| compound | symmetry | system | method | result |
|---|---|---|---|---|
| SrBa(101̄0) slab | #164 | 7.4 Å thick | r²SCAN | surface energy per unit area 0.35 J m-2 |
| In₂AuNi | - | (112̄0) surface slab, around 8 Å in thickness | PBEsol+DMFT | largest local d moment surviving at long times in the paramagnet 0.057 Bohr magnetons; largest instantaneous d-shell moment m_inst 0.948 Bohr magnetons; quasiparticle mass renormalisation 1.135 |